First-principles data

GGA-PBEsol gives K2ZrWO6 (space group P4/mmm, no. 123) (-1.6% biaxial strain in the (100) plane) an atomic volume of 12.8 A^3/atom.
GGA-PBE predicts that In6SbBi5 (space group Pmm2, no. 25) (+2% biaxial strain in the (001) plane) has a distance from indium to the furthest atom in its first coordination sphere of 3.916 Å and an ε⊥ (normal to the (001) plane) of -2.444 %.
GGA-PBEsol gives AgCrSSe (space group R3m, no. 160) (+1.5% uniaxial strain along [0001]) a theoretical band gap Eg of 0.44 eV.
PBE0@PBE gives Sr2ZrSnO6 (space group I4/m, no. 87) (+2.25% biaxial strain in the (001) plane) a theoretical lowest direct band-gap energy E_dir of 6.500 eV.
GGA-PBE gives Mg2LaNbO6 (space group C2/m) an E_form of -2.80 eV atom⁻¹.
r²SCAN predicts that PbSrTi2O6 (space group P4/mmm, no. 123) has a mh* (harmonic average over directions) of 0.509 m_0.
PBE+D3(BJ) predicts that CdHg3Br8 (space group P-42m, no. 111) has an electron effective mass m* of 0.26 m_0.
GGA-PBEsol predicts that MnPtAgSn (space group F-43m, no. 216) (on the lattice of MnPtAgGe) has a net spin moment of 0.96 μB per atom.